Simulation summary

## cubic SnSi7 (P-43m)
LAK results
energy of mixing from Si and Sn in the Fd-3m structure: 105.2 meV/atom